At the r2SCAN+rVV10 level, the band of the symmetric W-N stretch of N bonded to two C and two W (mixed with the torsion of CH3 bonded to N; one mode per cell) at the reacting site after the step SiMe3(NMe2) → SiMe3* + NMe2* on W(110) bearing 0.5 ML O at threefold hollow sites in a (2×1) arrangement (slab model with a cell area of 1.1 nm²) (remark: not checked against measurements; the product may have lower forms) shows an IR intensity per cell with the field normal to the surface of 0.6 km/mol.
At the r2SCAN+rVV10//rev-vdW-DF2 level, the elementary step Si<sub>2</sub>Cl<sub>6</sub>* → SiCl<sub>2</sub>SiCl<sub>3</sub>* + Cl* on the Ni/Si-terminated NiSi(111) surface precovered by 1.3 iPr-amd nm⁻² (1.54 nm² cell, iPr-amd: N,N'-diisopropylacetamidinate) (remark: the same calculation in rev-vdW-DF2 missed its lab check on clean surfaces' barriers; the clean surface's cell may differ in width) shows a ΔΔE_TS (covered − clean, each vs. gas phase) of 0.02 eV.
According to DD-r2SCAN, substitutional nitrogen on the oxygen site in cubic Y<sub>2</sub>O<sub>3</sub> [Ia-3] (net spin moment: 2 μB for charge +3, 1 μB for charge +2) (remark: it has rearranged away from the named sites; one charge is never the lowest (negative U); the host also self-traps holes; such barriers missed their lab check, and real ones can be far lower) has a classical thermal barrier for hole capture from the 1D configuration-coordinate model, starting charge state +2 of 0.05 eV and a non-radiative hole-capture barrier by Marcus theory, starting from charge state +2 of 0.04 eV.
At the r2SCAN ΔSCF level, an O atom (neighbours Ga at 1.88 Å (which has 4 O), Zn at 1.97 Å (4 O), In at 2.22 Å (6 O), Ga at 2.26 Å (5 O); 3.1 Å from the defect) at an O vacancy holding two H (charge 0; as two H on metals; the missing O was bonded to 2 Ga and 2 Zn; nearest metals Zn at 1.9 Å, Ga at 2.0 Å, Ga at 2.1 Å, Zn at 2.4 Å and Zn at 3.4 Å) in amorphous indium gallium zinc oxide with an atomic ratio of In:Ga:Zn = 1:3:2 (remark: not checked against measurements; a learned potential made the glass) shows an O 1s BE shift vs. mean O BE of the defect-free film of -0.02 eV.
At the HSE level, substitutional vanadium on the titanium site in anatase TiO<sub>2</sub> (charge +2, spin 1/2, about C1 symmetry, nucleus: O with 3 Ti at 1.91 to 2.00 Å, 2.72 Å from the atom with the most spin, mean of 2 alike) (remark: a lower, rearranged state exists) shows an oxygen-17 hyperfine interaction tensor eigenvalue closest to zero of -2.24 MHz, a principal component of A(¹⁷O) with the second-largest magnitude of -2.39 MHz, a largest-magnitude principal value of the ¹⁷O hyperfine tensor of -21.1 MHz and an A<sub>iso</sub>^core(¹⁷O) of 5.19 MHz.
At the PBE0-D3(BJ)/SMD//B3LYP-D4 level, the attack of aqueous F⁻, accompanied by NH<sub>4</sub>⁺, on SiGe (modeled by the Si(GeH<sub>3</sub>)<sub>2</sub>(OH)-GeH<sub>3</sub> cluster) with rupture of the Si–Ge bond (associative reaction path, 1 M etchant as a preformed complex, 3 added explicit waters) (remark: this method missed its lab check) shows a free energy of the pre-reaction complex with respect to the isolated reactants at 25 °C of 13.9 kJ mol⁻¹, a free energy of intermediate 1 (adduct) at 25 °C with respect to the separated reactants of 36.5 kJ mol⁻¹, a G(TS2) − G(separated reactants) for the Si–Ge bond-breaking step at 25 °C of 50.0 kJ mol⁻¹, a free energy of intermediate 2, with the bond cleaved and a new group on the centre, relative to the isolated reactants at 25 °C of 41.4 kJ mol⁻¹, a free energy of the H-transfer transition state TS3 relative to the isolated reactants at 25 °C of 41.5 kJ mol⁻¹ and a free energy of the product complex with respect to the isolated reactants at 25 °C of -36.9 kJ mol⁻¹.
At the r²SCAN level, the nearest metal to an H on metal at an O vacancy holding one H (charge -1; with two electrons trapped on metals) in a-InGaZnO<sub>4</sub> (cooling rate 3 K/ps) (remark: such values missed their lab check, which had only other elements; a learned potential made the glass; some sites may ionize in a larger cell; most sites are probably less stable than at charge +1) shows an absolute value of C_Q(¹¹⁵In), averaged over 6 In-occupied sites of 281 MHz, a min abs(C_Q) for ¹¹⁵In over 6 sites where that atom is In of 169 MHz, a highest absolute value of C_Q(¹¹⁵In) across 6 sites occupied by indium of 355 MHz and a 1σ width of the distribution of indium-115 quadrupolar coupling (C_Q) magnitudes over 6 In sites of 68 MHz.
According to r2SCAN+rVV10, P42/nmc-phase ZrO<sub>2</sub> whose cation sites are 12.5% Al and whose O sites are 3.12% vacant, the vacancies compensating the dopant (on a (111) polar-phase template at 0% epitaxial strain, in its own energetically favored orientation, one Zr<sub>28</sub>Al<sub>4</sub>O<sub>62</sub> quasirandom configuration) (remark: the tetragonal cell is distorted, and is tetragonal only on average) has an average Bader charge of Al of 2.58 e, an average Bader charge of Zr of 2.69 e and an average Bader charge of O of -1.38 e.
According to harmonic transition-state theory on r2SCAN+rVV10//rev-vdW-DF2, (CH3)2NNH2* → CH3N(CH2)NH2* + H* on acac-precovered Mo(110) (2.3 acac/nm²) (1.75 nm² cell, acac: acetylacetonate) (remark: the same calculation in rev-vdW-DF2 missed its lab check on clean surfaces' barriers; the layer has a lower arrangement that the search missed; any barrier to entering the layer is left out; may be too fast, as any rise to the separated fragments isn't counted) has a log10 γ (reaction probability per gas-phase collision with the surface, no blocking by the layer, 300 °C) of 0.0.
According to r²SCAN, nickel at an interstitial site in argutite (GeO<sub>2</sub>) (remark: this charge state isn't settled) has a distance between Ni and its nearest neighbor O in the +3 charge state of 1.77 Å, a distance between Ni and its nearest neighbor O in the +2 charge state of 1.86 Å and a distance between Ni and its nearest neighbor O in the +1 charge state of 1.82 Å.
According to ωB97X-D3(BJ), the transition state of the gas-phase protolysis Ir(cod)Cp + N2H4 → Ir(NH2NH)(cod) + CpH (singlet path; cod: 1,5-cyclooctadiene) has a breaking Ir–C bond length of 2.28 Å, a Mayer bond order of the scissile iridium–carbon bond of 0.92, a breaking H–N bond length of 1.61 Å, a Mayer bond order of the scissile hydrogen–nitrogen bond of 0.18, an Ir-N distance (forming bond) of 2.05 Å and a forming-bond Ir-N Mayer BO of 0.74.
According to GGA-PBEsol, the band of the symmetric Hf-N stretch of NH2 bonded to Hf (one mode per cell) at the reacting site before the step N-H* + N-Hf(NH2)3* → (N)2Hf(NH2)2* + NH3 (earlier: HfCl4 binds at N-H and loses Cl as HCl, then NH3 replaces the grafted group's Cl with NH2, releasing HCl (three times)) on AlN(10-10) fully covered with Al–NH<sub>2</sub> and N–H groups (one adsorbate per top-layer Al or N) (slab model with a cell area of 0.9 nm²) (remark: not checked against measurements; another conformer than in r2SCAN+rVV10; rough, from few k-points) has an IR band intensity per simulation cell (sum over both field directions parallel to the surface) of 44 km/mol.
At the RPBE//rev-vdW-DF2 level, the reaction RuCp2(g) + CH3CH(CH3)OH(g) → Ru(s) + 2 CpH(g) + CH3C(CH2)OH(g) (remark: this method missed its lab check, putting depositions too far uphill) shows a reaction free energy at 200 °C with each gas at 1 bar of 0.11 eV and a reaction free energy at 300 °C with each gas at 1 bar of -0.09 eV.
At the GGA-PBEsol level, Ho-doped polar orthorhombic Hf<sub>0.5</sub>Zr<sub>0.5</sub>O<sub>2</sub> (Pca2₁) with Ho on 18.8% of cation sites and charge-compensating vacancies on 4.69% of O sites (stress-free, one Hf<sub>13</sub>Zr<sub>13</sub>Ho<sub>6</sub>O<sub>61</sub> SQS, monodomain, 1 = long axis, 3 = polarization direction with fluorite as the nonpolar reference) (remark: not checked against measurements; the polar phase is strongly distorted; a more distorted form of the stress-free polar phase is lower) shows an e31 of 0.61 C/m², an e32 of -0.27 C/m², an e15 of 0.23 C/m² and an e24 of 0.34 C/m².
At the PW6B95-D3(BJ)//ωB97X-D3(BJ) level, the gas-phase protolysis TaH3Cp2 + CH3SH → TaH3(CH3S)Cp + CpH (remark: the same calculation in ωB97M-V missed its lab check on activation energies; part of the path wasn't followed, so the barrier may be higher) shows a 298 K activation enthalpy for the singlet channel measured from the separated-reactant asymptote of 167.0 kJ mol⁻¹.
At the r2SCAN+rVV10 level, antipolar orthorhombic (Pbca) HfO<sub>2</sub> doped with 12.5 cat.% Ti (on a (001) polar-phase template at -2% epitaxial strain, in its own energetically favored orientation, one Hf<sub>28</sub>Ti<sub>4</sub>O<sub>64</sub> quasirandom configuration) (remark: not checked against measurements) shows a film energy relative to the polar orthorhombic phase (Pca2_1) film of -40.2 meV per formula unit.
At the DD-PBE0 on HSE06 geometries level, a substitutional cobalt impurity in cubic C [Fd-3m] (charge -2, spin 3/2, about Td symmetry, nucleus: C with 4 C at 1.52 to 1.54 Å, 5.06 Å from the atom with the most spin, mean of 12 alike) shows a ¹³C Fermi contact term a of 0.75 MHz, a b(¹³C) (where A∥ = a + 2b) of 0.24 MHz and a Voronoi atomic spin population ρ of 0.003 electrons.
According to rev-vdW-DF2, the reaction cyclo[CCCCHCHCH]* → cyclo[CCCCCHCH]* + H* on Si/Ti-terminated Ti5Si3(0001) (remark: not checked against measurements; the program warned about an electronic state) has a reaction energy at infinite separation of the adsorbed species of 0.30 eV.
According to optB86b-vdW on r2SCAN geometries, vacancy-assisted iron migration in tetragonal MoSi<sub>2</sub> [I4/mmm] (substitutional on the Mo site, paired with a Mo vacancy, chemical potentials limited by the elemental phases or spontaneous vacancy formation, competing compounds neglected) (remark: the same calculation in r2SCAN missed its lab check; may not be converged with the cell's size; an upper bound; diffusion in real samples may be far faster) has a diffusion activation energy at the equilibrium vacancy concentration under Mo-rich conditions of 9.32 eV and a diffusion activation energy at the equilibrium vacancy concentration under Si-rich conditions of 7.94 eV.
According to r²SCAN, cubic BP [F-43m] (under uniaxial tension along [110], all other stress components relaxed) has a transverse strain along [001] at 15% tensile strain of -3.2 %, a transverse strain along [001] at 17.5% tensile strain of -3.9 % and a transverse strain along [001] at 20% tensile strain of -4.7 %.
At the RPBE level, diffusion of the pair of substitutional Ag and a vacancy on Ru sites along the Σ3 (112)[1-10] symmetric tilt grain boundary in CsCl-type RuAl (remark: not checked against measurements; a path might leave an antisite behind) shows a migration barrier E<sub>m</sub>, [11-1] direction of 3.00 eV, a migration barrier along the easiest direction, referenced to bulk of 0.27 eV and a migration barrier in the easiest direction minus the bulk's, plus the segregation energy of -0.42 eV.
According to PBEsol on HSE06 geometries, a complex of substitutional scandium on the silicon site and a carbon self-interstitial in 4H-SiC [P6<sub>3</sub>mc] (4H polytype, charge 0, spin 1/2, on the quasi-cubic site of Si, about Cs symmetry, nucleus: Sc with 6 C at 2.09 to 2.61 Å, part of the defect, 2.34 Å from the atom with the most spin) has a Voronoi atomic spin population ρ of 0.155 electrons.
According to rev-vdW-DF2, the formation of 2 O* from surface-bound O<sub>2</sub> on the (211) facet of Rh with CH<sub>2</sub>CHCH<sub>2</sub> already adsorbed at an areal density of 2.8 nm⁻² (periodic surface cell of 1.07 square nanometres) (remark: this method missed its lab check on clean surfaces' barriers; any barrier to entering the layer is left out) has a TS energy vs. gas-phase reactant of -1.66 eV.
According to harmonic transition-state theory on RPBE//rev-vdW-DF2, the reaction AlH(dmap)* → Al(dmap)* + H* on Al-terminated Ni2Al3(10-11) (dmap: 1-dimethylamino-2-propoxide) has a log10(k<sub>f</sub>/s⁻¹) at 200 °C of 8.5, a log10(k<sub>f</sub>/s⁻¹) at 300 °C of 9.3, a log10(k<sub>f</sub>/s⁻¹) at 400 °C of 9.9 and a 300 °C reverse rate constant per site at unit coverages, log10(k/s⁻¹) of 8.3.